Calculated properties

Calculations on TiMnAuP (space group Pm) with r2SCAN+rVV10 yield an enthalpy of formation of -0.78 eV per atom.